DFT results

## orthorhombic TaNb7Ru [Imm2]
BEEF-vdW results
remark: doubtful: it includes the strain energy of another functional's geometry
energy of mixing from Ta8Ru and Nb8Ru in the I4/mmm structure: 5.859 meV/atom